Simulation summary

Task: estimate the DFT-PBE result for the (110) face of AlSb (aluminum antimonide) (d_slab = 13.1 Å).
Answer: electron affinity (EA) 4.20 eV
As measured, the (110) surface of AlSb (F-43m) has an electron affinity of 3.6 eV (single crystal, (110) face, 300 K).

Task: estimate the DFT-PBE result for the (110) face of zinc-blende AlP [No. 216] (d_slab = 7.8 Å).
Answer: electron affinity (EA) 4.32 eV